monoclinic GaSiGe2C3N [Pm]
functional: hybrid DFT (HSE06)
G_VRH: 158.3 GPa
E_Hill: 377.4 GPa
mixing energy relative to GaSi3C3N and GaGe3C3N in the Pm structure: 18.74 meV atom⁻¹
Poisson's ratio (Hill): 0.192
empirically estimated Vickers hardness: 23.91 GPa
vL (polycrystal): 8.796 km s⁻¹

Sn4GeS4Se6 [Cm], sheet, 2 layers
functional: DFT (LDA)
E_vac − E_VBM: 6.2 eV

monoclinic ZrYBa2O6 [C2/m]
functional: hybrid DFT (HSE06)
N(E) within ~0.4 eV of EF: 0.702 states/eV per atom

tetragonal ZnPdBaSb2 [P4/nmm]
functional: PET-MAD-S 1.6 (machine-learned potential)
lowest Γ-point phonon frequency excluding acoustic modes (imaginary reported as negative): 52.18 cm^-1

Mn2As (dimanganese arsenide), (110)-cut slab, thickness t ≈ 8 Å
functional: optPBE-vdW
remark: doubtful
workfunction: 4.6 eV

NbMo4 [Fmmm]
functional: HISS
calculated electronic band gap: 0.0 eV

monoclinic CdAgKS2 [P2/c], neutral point defect Ag(Cd), supercell of 30 atoms
functional: DFT (r2SCAN)
mean outward relaxation of the nearest neighbours around the defect: -0.035 Å
maximum displacement of a host atom from its unrelaxed position: 0.228 Å

tetragonal IrMoV14 [P4/mmm], neutral point defect Va(V) (site 1 of 5), 32-atom supercell, referenced to the pure elements
functional: SevenNet-l3i5 (machine-learned potential)
defect formation energy: 3.0 eV

trigonal BiNa2Cs(10-11) slab [P-3m1], film thickness 8.9 Å
functional: hybrid DFT (HSE06)
electron affinity χ: 2.4 eV

Na4SnSe4 [P-421c], (001) surface, 10.9 Å film
functional: DFT (r2SCAN)
E_vac − E_VBM: 5.9 eV

WRh8, (110) film, about 11 Å thick ({100} on the underlying cubic axes), with Pd for the outermost Rh
functional: DFT (PBEsol)
calculated electronic band gap: 0.0 eV

trigonal Sn3Au3CuIn2 [P3m1]
functional: vdW-DF-C09
N(E) within ~0.4 eV of EF: 0.353 states/eV per atom